## wurtzite-stannite Cu2ZnSiS4, Sb replacing Si (Sb_Si), sublattice concentration 1/4
r2SCAN+D3(BJ)-ATM results
substitution energy: 2.71 eV

## GaAlPSb (space group Pm), Zn replacing Al (Zn_Al) (site 1 of 3), sublattice concentration 1/12
HSE06 results
remark: doubtful: it includes the strain energy of another functional's geometry
substitution energy: 0.84 eV